K₃PuO₄(OH)₂·2H₂O in P2₁/c by r2SCAN meta-GGA -> separation of the two highest valence bands in the VBM spin channel 0.00 eV, depth of the opposite-spin valence-band top below the VBM 0.02 eV